Computed values

At the r2SCAN+rVV10 level, a wurtzite-type Zn₀.₆₇Mg₀.₃₃O(0001) capacitor with Ti-terminated TiC(111) electrodes at zero bias (8 cation planes thick, ordered alloy with zigzag chains of the rarer cation, rock-salt TiC strained to fit the film, single domain, at the interface that the polarization points toward) (remark: not checked against measurements; the electrode is strained by up to 6.1%; an interface reacted) shows an areal density of contacts from the film's Mg to the electrode's Ti of 11.0 per nm², a shortest length of contacts from the film's Mg to the electrode's Ti of 3.45 Å and a mean length of contacts from the film's Mg to the electrode's Ti of 3.49 Å.